Simulation summary

According to r2SCAN+rVV10, a parallel-plate capacitor of wurtzite-type Zn$_{0.67}$Mg$_{0.33}$O(0001) with both W(110) plates grounded (d = 8 cation planes, chain-ordered alloy (zigzag chains of the minority cation), bcc W with in-plane lattice fixed to the film's, single domain) (remark: not checked against measurements; the electrode is strained by up to 5.7%; an interface reacted; carriers spilled into the film in r2SCAN+rVV10, so barriers and fields reflect a pinned band edge, not the interface) has a P$_{⊥}$(mid-film)/P$_{⊥}$(bulk) of 102 %.